Simulation summary

adsorbate-free InAs(110), band of the antisymmetric deformation of CH3 bonded to Si (mixed with the antisymmetric deformation of CH3 bonded to N; 7 modes per cell) at the reacting site after the step SiMe3(NMe2) → SiMe3* + NMe2*, in-plane cell area of 1.6 nm² / rev-vdW-DF2 (remark: the product may have lower forms) / intensity-weighted mean harmonic frequency: 1394 cm^-1
the reaction RhH(CO)4* → Rh(CO)4* + H* on Rh(111) precovered with 7.9 CO per nm², 1.01 nm² cell / harmonic transition-state theory on RPBE//rev-vdW-DF2 (remark: a bond is so stretched that an adsorbate may be little more than its pieces; a ligand is bound by another atom than usual; a pose with a barely broken bond is lower; an adsorbed state may be short-lived; only an estimate, as no saddle converged; may be too fast, as any rise to the separated fragments isn't counted) / log10(k$_f$/s⁻¹) at 200 °C: 13.0 / log10(k$_f$/s⁻¹) at 300 °C: 13.1 / log10(k$_f$/s⁻¹) at 400 °C: 13.1
NbN in P$\bar{6}$m2, hexagonal, Ge atom occupying a N lattice site (Ge$_{N}$), rich limits from the elemental reference phases or the onset of spontaneous vacancy formation, neglecting secondary compound phases / optB86b-vdW on r2SCAN geometries (remark: not checked against measurements) / defect formation energy of dissolved Ge, Nb-rich chemical potentials, bulk Ge reference: 3.78 eV / defect formation energy of dissolved Ge, N-rich chemical potentials, bulk Ge reference: 6.45 eV
anatase TiO$_2$, Mn atom occupying a Ti lattice site (Mn$_{Ti}$), M$_{tot}$ = 4 μ_B at q = -1, M$_{tot}$ = 5 μ_B at q = -2 / DFT-HSE06 (remark: the carrier changes its orbital on the way; such barriers missed their lab check, and real ones can be far lower) / classical activation energy for electron capture at charge -1, from the CC diagram: 0.12 eV
Mo in Im$\bar{3}$m, cubic, H_i–P_Mo defect pair, 108-site supercell, pair separation 4.21 Å, 1 common host neighbor, H coordinated by 4 Mo / PBEsol on rescaled r2SCAN geometries (remark: not checked against measurements; may not be converged with the k-mesh) / pair binding energy (positive when binding is favorable): 0.042 eV
bare Ge(100), with buckled dimers (p(2×2)), N atom (in C2H6N; bonded to 2 C, and to Ge of the surface) of the adsorbed product of the step ZrCp(NMe2)3 → Zr(C5H5)(NMe2)2* + NMe2*, coverage 0.78 per nm² / r2SCAN on r2SCAN+rVV10 geometries (remark: the product may have lower forms) / Q$_{Bader}$ of N (ground state): -1.25 e / q$_{Bader}$(N) with the core hole (hole charge included): -1.19 e / ΔN$_{Bader}$ of the adsorbate (core-hole state minus ground state, overestimates charge transfer): 0.30
amorphous Ga-Zn-O with Ga:Zn = 5:1, Ga atom (bonded to 4 O at 1.81 to 1.88 Å), quenched sample no. 8, free of defects / DFT-r2SCAN (remark: such values missed their lab check; a learned potential made the glass; the sign means little, as η is near 1) / ⁷¹Ga QCC (C_Q): 9.9 MHz / EFG tensor asymmetry: 0.92
InAs (F-43m) with Zr on 3.12% of the In sites (5.6×10²⁰ cm⁻³), periodic array of neutral dopants, at the undoped r2SCAN+rVV10 lattice, site symmetry 222, no spin-orbit coupling / LAK on r2SCAN geometries (remark: the same calculation in HSE06 missed its lab check; another form is close in energy, and other methods may prefer it; the band is ill-defined, so it's taken as rigid; dopant states pin the Fermi level, so the carrier count is an estimate) / Fermi energy measured from the top of the valence band: 1.115 eV / optical band gap widening: 0.546 eV
InMe3 adsorbed on bare IrO2(110), coverage 0.83 per nm², reacted: split into InCH3 (on Ir and O), CH3 (on O) and CH3 (on Ir), 2 In-C bonds opened / r2SCAN+rVV10 (remark: distant slab atoms move, so it may depend on the cell's size; the thin slab distorts) / net Bader charge on the adsorbate's original atoms: 1.31 e / work function change upon adsorption: -1.29 eV
HfZrO4 in Pc, F on O's site next to Ga on Hf's site, polar orthorhombic phase, Hf and Zr in alternate (001) planes, charge +1, spin 1/2, on the O site with 2 Hf and 1 Zr at a mean 2.11 Å, about C1 symmetry, nucleus: Zr with 7 O at 2.02 to 2.37 Å, 2.37 Å from the atom with the most spin / PBEsol on HSE06 geometries (remark: a lower, rearranged state exists; the isotropic part is numerically unsure by about 3 MHz; the isotropic part lacks core polarization) / isotropic component of the ⁹¹Zr hyperfine tensor: 7.18 MHz
GaN(0001), with three F for every four top Ga atoms, ligand transfer F* + Hacac → acac* + HF, which hands acac to a top Ga atom (originally bonded to 3 N and 3 F), 1.40 nm² cell / transition-state theory on rev-vdW-DF2//r2SCAN+rVV10 (remark: r2SCAN+rVV10 missed its lab check on barriers; a higher saddle may lie on the way; other bonds change too; the barrier may be largely the molecule's release from another site; the polar slab has an unscreened field; the products lie above the transition state) / log10 of the kinetic constant in s⁻¹ for the adsorbed molecule passing over the barrier at 150 °C: 7.8 / log10 of the kinetic constant in s⁻¹ for the adsorbed molecule passing over the barrier at 250 °C: 8.8 / log10 of the kinetic constant in s⁻¹ for the adsorbed molecule passing over the barrier at 350 °C: 9.4
beta-Ga$_2$O$_3$, Li atom occupying a Ga lattice site neighboring a F atom occupying an O lattice site (Li$_{Ga}$–F$_{O}$), charge +2, spin 3/2, on the Ga site with 4 O at a mean 1.84 Å and the O site with 4 Ga at a mean 2.01 Å, about Cs symmetry, nucleus: O with 3 Ga at 1.86 to 1.97 Å, 4.91 Å from the atom with the most spin, mean of 2 alike / DFT-HSE06 (remark: the ground state is unsure) / oxygen-17 hyperfine interaction tensor eigenvalue closest to zero: -4.63 MHz / ¹⁷O A-tensor eigenvalue of intermediate magnitude: -4.71 MHz / largest-magnitude principal value of the ¹⁷O hyperfine tensor: -28.7 MHz / core-polarization contribution to the ¹⁷O isotropic hyperfine coupling constant: 6.74 MHz
wurtzite AlN in P6$_3$mc, hexagonal, H in an interstitial position neighboring a Hf atom occupying an Al lattice site (H$_{i}$–Hf$_{Al}$), charge +1, spin 1/2, about Cs symmetry, nucleus: Al with 4 N at 1.88 to 1.90 Å, 4.06 Å from the atom with the most spin / PBEsol on HSE06 geometries (remark: this charge is never the stable one) / ²⁷Al C$_Q$: 3.15 MHz / N↑ − N↓ in the atom's Voronoi cell: 0.010 electrons
GaP(110), otherwise clean, reaction Cl* + H* → HCl(g) (recombinative desorption) at two top atoms that face each other across a trough (Ga-Cl and P-H), in-plane supercell area of 1.25 nm² / HSE06-D3(BJ)//r2SCAN+rVV10 (remark: its k-points omit Γ, so the gap may be too wide; the saddle may be that of another motion) / calculated gap between the highest occupied and lowest unoccupied levels of the thin slab at the transition state (surface states included): 2.37 eV
corundum (Al$_2$O$_3$), Zn atom occupying an Al lattice site neighboring a Hf atom occupying an Al lattice site (Zn$_{Al}$–Hf$_{Al}$), charge-state-specific ground-state geometry / DD-r2SCAN (remark: not checked against measurements) / V$_{rel}$ (q = -1, E$_F$ = VBM): 17.3 Å³ / relaxation volume for q = -1, E$_F$ at the CBM: 9.2 Å³
amorphous In-Zn-O with In:Zn = 2:1, Zn atom (bonded to 4 O; to 5 O without the defect; 2.36 Å from the defect) at an O vacancy holding one H (charge +1; as H on metal; the missing O was bonded to 3 In and 1 Zn; nearest metals In at 2.1 Å, Zn at 2.4 Å, In at 2.6 Å, In at 2.7 Å and In at 3.0 Å) / DFT-r2SCAN (remark: such values missed their lab check; a learned potential made the glass; includes a lasting rearrangement of the glass) / ⁶⁷Zn quadrupole coupling constant (C_Q): 31.0 MHz / EFG tensor asymmetry: 0.30
hydrolysis of the Si-Si bond in SiH(SiH$_3$)$_2$-SiH$_3$ (a cluster model of silicon) in aqueous solution, pure water, 2 explicit water molecules added, direct reaction, no adduct formed / r2SCAN-D4/SMD//B3LYP-D4 (remark: this method missed its lab check) / Gibbs energy of activation at 25 °C taken as the largest increase from the reactants or any preceding minimum: 146.0 kJ/mol / log10 of the per-bond transition state theory rate in s⁻¹ at 25 °C in pure H2O: -12.8
polar orthorhombic (Pca21) Hf0.5Zr0.5O2, (101) film at -3% biaxial strain, one quasi-random Hf16Zr16O64 cell, uniform polarization reversal through the tetragonal structure / HSE06 on r2SCAN+rVV10 geometries / calculated electronic band gap (at the transition state): 5.99 eV
substitutional N on an O site near the amorphous Al$_2$O$_3$/amorphous InGa$_3$Zn$_2$O$_8$ interface, at a depth of 6.3 Å in amorphous InGa$_3$Zn$_2$O$_8$ from interface 1, with 1 Ga, 2 In and 1 Zn nearest neighbors / HISS (remark: one site in one model; shallow levels aren't counted; includes a wider rearrangement of the stack; a more oxidized form may be more stable) / most stable defect charge state with the Fermi energy at the amorphous InGa$_3$Zn$_2$O$_8$ valence-band edge: 5 e / q at E$_F$ = E$_{CBM}$ of amorphous InGa$_3$Zn$_2$O$_8$: -1 e
SiH3(NMe2) adsorbed on α-cristobalite SiO2(101) with 4.9 Cl per nm², 0.61 intact molecules per nm² / r2SCAN+rVV10 / E$_{def}$,surf: 0.00 eV / E(adsorbate in adsorbed geometry) − E(relaxed free adsorbate): 0.01 eV / interaction energy of the strained adsorbate and surface in the distortion/interaction analysis: -0.37 eV / nonlocal dispersion contribution to the adsorption energy: -0.25 eV
amorphous In-Ga oxide (In:Ga = 1:5), O atom (of a hydroxyl; neighbours Ga at 1.87 Å (which has 4 O), Ga at 2.06 Å (5 O); H at 0.972 Å; 0.97 Å from the defect) at interstitial H (charge +1; as a hydroxyl; nearest metals Ga at 2.4 Å, Ga at 2.5 Å, Ga at 2.6 Å, Ga at 2.8 Å and Ga at 3.1 Å) / r2SCAN with half a core hole (remark: such values missed their lab check; a learned potential made the glass; includes a lasting rearrangement of the glass) / O K-edge NEXAFS onset shift referenced to the same atom without the defect: 2.13 eV / shift in the center of gravity of the O K-edge absorption relative to the same atom without the defect: 1.28 eV
gaseous Ni(OH)Cl / ωB97X-D3(BJ) / dipole moment: 2.24 D
alpha-quartz GeO$_2$ in P3$_1$21, trigonal, Mg atom occupying a Ge lattice site (Mg$_{Ge}$), N↑ − N↓ equivalent to 0 μB at q = 0 and 1 μB at q = -1, higher-lying local minimum at q = -1 / HISS (remark: it has rearranged away from the named sites; one vibration describes it poorly; such barriers missed their lab check, and real ones can be far lower) / classical activation energy for electron capture at charge 0, from the CC diagram: 0.52 eV
zinc-blende GaAs in F$\bar{4}$3m, cubic, Zn atom occupying a Ga lattice site neighboring a Se atom occupying an As lattice site (Zn$_{Ga}$–Se$_{As}$), charge 0, atom: Se with 3 Ga at 2.52 to 2.53 Å and 1 Zn at 2.58 Å, part of the defect / HSE06 ΔSCF on r2SCAN geometries (remark: such values missed their lab check, which had only other elements; one k-point can split like atoms by about 0.3 eV) / Se 3d XPS chemical shift vs. Se on the As site (q = +1): -0.41 eV
Si(111), with one OH on each top Si atom, gain peak (mostly the O-H stretch of weakly hydrogen-bonded OH bonded to Si) in the infrared difference spectrum (after less before, reacting groups only, field normal to the surface, 20 cm-1 line width) of the step O-H* + MoO2Cl2 → O-MoO2Cl* + HCl, 1.2 nm² cell / r2SCAN+rVV10 (remark: not checked against measurements; an idealized termination; the product may have lower forms) / infrared intensity per cell of a single line as high as the gain peak: 28 km/mol
the reaction SiCl4* → SiCl3* + Cl* on Si-terminated NiSi2(111) precovered with 5.2 Cl per nm², 1.15 nm² cell / optB88-vdW//rev-vdW-DF2 (remark: the same calculation in rev-vdW-DF2 missed its lab check on clean surfaces' barriers; it binds differently on the clean surface) / difference in gas-referenced transition-state energy between the covered and clean surfaces (covered − clean): 0.52 eV
MnCl$_2$(10$\bar{1}$4) surface, reaction Mn* + 2 Cl* + 2 SMe2(g) → Mn vacancy + MnCl2(SMe2)2(g) at a top Mn atom (originally bonded to 5 Cl), surface area of 1.58 nm² per cell / RPBE//r2SCAN+rVV10 (remark: not checked against measurements) / overall reaction energy per atom removed: 0.01 eV
monoclinic ZrO$_2$ in P2$_1$/c, monoclinic, La atom occupying a Zr lattice site neighboring a Cl atom occupying an O lattice site (La$_{Zr}$–Cl$_{O}$), O site (3 × Zr, 2.05–2.16 Å), q = +2 / DFT-r2SCAN / Bader charge on a single O atom at 3.1 Å from the defect centre, the higher of 2 distinct values there: -1.14 e / Zr Bader charge (one atom, 3.3 Å from the defect center): 2.65 e / average Bader charge of 2 O atoms 3.3 Å from the defect center: -1.32 e / average Bader charge of 2 O atoms 3.6 Å from the defect center: -1.35 e / O Bader charge (one atom, 3.7 Å from the defect center): -1.34 e / O Bader charge (one atom, 3.8 Å from the defect center): -1.29 e
the reaction CH3OH* → CH3* + OH* on Ru(10-15) precovered with 1.8 (EtCp) per nm², 1.69 nm² cell / rev-vdW-DF2 (remark: not checked against measurements) / Δ$_r$E for separately adsorbed species: -1.34 eV
regular silicon–oxygen bond near the interface of amorphous SiO$_2$ on β-Ga$_2$O$_3$($\bar{2}$01), 1.7 Å into the amorphous SiO2 from interface 1, total charge 0, reaction: Si-O + HF → Si-F + H-O / DFT-r2SCAN (remark: one path at one site in one model; the bonds that change differ from those named; an end point may not be fully relaxed; the top is that of the reactants' approach, before the bond breaks; the reactants have a lower arrangement; not checked against measurements) / energy barrier from the initial state to the transition state: 0.82 eV
Nb in Im$\bar{3}$m, cubic, cleavage fracture on (211) planes, cleaved between atomic layers spaced 1.35 Å apart / DFT-r2SCAN (remark: r2SCAN probably overstates the clean faces' magnetism) / traction at a rigid opening displacement of 1.4 Å: 21.3 GPa / traction at a rigid opening displacement of 1.9 Å: 14.5 GPa / traction at a rigid opening displacement of 2.6 Å: 7.22 GPa / traction at a rigid opening displacement of 3.6 Å: 2.46 GPa
bcc W, V$_{W}$-mediated Pd$_{W}$ diffusion, path: the lowest for long-range travel / RPBE (remark: the same calculation in PBEsol missed its lab check) / activation volume for migration (positive when the barrier increases with pressure): 1.1 Å³ / dE_m/dε for in-plane biaxial strain, (110) plane (ε > 0 in tension, min. over orientations): -98 meV/% / rate of change of the diffusion barrier with equibiaxial tensile strain in the (110) plane, highest value over orientations: 49 meV/% / slope of the hopping barrier versus tensile strain for uniaxial loading along [100]: -9 meV/%